First-principles data

Calculations on Mo3CuAl4 intermetallic in P4/mmm, No. 123 with PET-OMAD-S (machine-learned potential) yield a formation enthalpy of -0.12 eV per atom.

With hybrid DFT (HSE06), we obtain for VTi2SiC4 in P3m1, No. 156 a formation enthalpy of -0.15 eV per atom.

Calculations on Ta4RhAu3 in I4/mmm with SCAN (remark: doubtful: it includes the strain energy of another functional's geometry) yield a formation enthalpy of -0.28 eV per atom.

With DFT-PBEsol, we obtain for Ca2NiPtIn4 in Amm2 a formation enthalpy of -0.56 eV per atom.

Calculations on ScTiFe4 intermetallic in F-43m, No. 216 with PET-OMat-S (machine-learned potential) yield a formation enthalpy of -0.28 eV per atom.

With DFT (LDA), we obtain for potassium niobium sulfide (KNbS2) in P-6m2, No. 187 a formation enthalpy of -1.44 eV per atom.

With PET-OMat-S (machine-learned potential), we obtain for ZrSn3S7Se in R3m, No. 160 a formation enthalpy of -0.62 eV per atom.

With DFT-PBEsol, we obtain for NiAuCd2 intermetallic in R3m, No. 160 a formation enthalpy of 0.09 eV per atom.

With RPA@r2SCAN, we obtain for tantalum niobium vanadium nitride (TaNb2VN4) in P3m1, No. 156 a formation enthalpy of -1.19 eV per atom.

Calculations on ZnPSe3 in R-3, No. 148 with PBEsol+D3(BJ) yield a formation enthalpy of -0.24 eV per atom.

Calculations on BaZnSi3 in I-4m2 with r2SCAN-L yield a formation enthalpy of -0.15 eV per atom.

With MS1, we obtain for Y2PdAg in P4/mmm a formation enthalpy of -0.68 eV per atom.